Calculated properties

Ta₅GaGe₂ (space group No. 140) was studied in r2SCAN, where its ħω_p equals 2.97 eV, its Fermi velocity vF (rms) equals 2.95 ×10⁵ m/s, its resistivity–mean free path product (ρλ) equals 18.0 ×10⁻¹⁶ Ω m², its smallest principal plasma frequency equals 2.72 eV, its maximum plasma energy ħω_p equals 3.40 eV and its resistivity scaling figure of merit ρλ for the best axis equals 14.2 ×10⁻¹⁶ Ω m².

Within r2SCAN+rVV10, K₂Cr₂TiTe₆ (space group No. 12) is found to have an average Bader volume of K of 23.1 Å³, an average Bader volume of Cr of 12.3 Å³, an average Bader volume of Ti of 11.1 Å³ and an average Bader volume of Te of 42.1 Å³.

Within r2SCAN, V₆MnSi (space group No. 200) is found to have a lightness in the CIE L*a*b* color space of 83, a CIELAB a* of -1, a color parameter b* of 5 and a CIELAB chroma of 5.

Within r2SCAN, La₂Co₃IrSi₄ (space group No. 115) is found to have a density of states at the Fermi energy including spin-orbit interaction of 0.44 per eV per atom and an atomisation energy per atom including spin-orbit effects of 5.43 eV per atom.

Within r2SCAN, V₅WMo₆ (space group No. 71) is found to have a lightness in the CIE L*a*b* color space of 81, a CIELAB a* of -1, a color parameter b* of 2 and a CIELAB chroma of 2.

Within r2SCAN+rVV10, GaSeI (space group No. 29) is found to have a NN Ga–Se separation of 2.43 angstrom and a NN Ga–I separation of 2.50 angstrom.

Within r2SCAN+rVV10 shifted to the HSE06 gap, C₅H₁₂BrNO (space group No. 11) is found to have a static index of refraction (electronic only) of 1.60, a high-frequency dielectric constant ε∞ of 2.55, a refractive index at 589 nm of 1.61, a birefringence in the long-wavelength limit of 0.035, a Δn at 589 nm of 0.038 and a νd of 51.

Within r2SCAN, Ca2B2O5 (space group P-1) is found to have a NN B–O separation of 1.35 angstrom and a NN Ca–O separation of 2.31 angstrom.

PuBr2Cl5 (space group C2/m) was studied in HSE06, where its theoretical energy gap equals 1.1 eV.

Within r2SCAN, ScHf₃Ni₁₂ (space group No. 123) is found to have an ε2^inter(0.5 eV) of 2.6, an ε2^inter(0.75 eV) of 6.1, an ε2^inter(1 eV) of 14, an ε2^inter(1.25 eV) of 19, an ε2^inter(1.5 eV) of 33 and an ε2^inter(2 eV) of 43.

Within r2SCAN, BaRhIn (space group No. 62) is found to have an E_f of -0.5 eV per atom.

Within r2SCAN, Tm3Cu4Sn4 (space group Immm) is found to have an ε2^inter(0.5 eV) of 34, an ε2^inter(0.75 eV) of 23, an ε2^inter(1 eV) of 18, an ε2^inter(1.25 eV) of 16, an ε2^inter(1.5 eV) of 23 and an ε2^inter(2 eV) of 17.

Within r2SCAN+U+rVV10, K2LiMoCl6 (space group R-3m) is found to have a me* of 2.40 mₑ.

Within r2SCAN, Ti₄BiN (space group No. 63) is found to have an average Bader volume of Ti of 13.8 Å³, an average Bader volume of Bi of 33.4 Å³ and an average Bader volume of N of 11.3 Å³.

TlMoH₂Cl₈ (space group No. 2) was studied in r2SCAN+U+rVV10, where its number of 6s electrons per thallium atom in filled states equals 2.0, its centroid of the occupied Tl 6s PDOS (E_VBM = 0) equals -3.20 eV, its number of 6p electrons per thallium atom in filled states equals 0.7, its number of 4d electrons per molybdenum atom in filled states equals 4.4, its number of 1s electrons per hydrogen atom in filled states equals 0.4 and its centroid of the occupied H 1s PDOS (E_VBM = 0) equals -5.53 eV.

Ca₃InN₃ (space group No. 63) was studied in r2SCAN shifted to the HSE06 gap, where its static index of refraction (electronic only) equals 2.66, its high-frequency dielectric constant ε∞ equals 7.05, its refractive index at 589 nm equals 2.99, its birefringence in the long-wavelength limit equals 0.683, its Δn at 589 nm equals 1.339 and its lowest photon energy with direct absorption coefficient α_dir ≥ 1 μm⁻¹ equals 0.99 eV.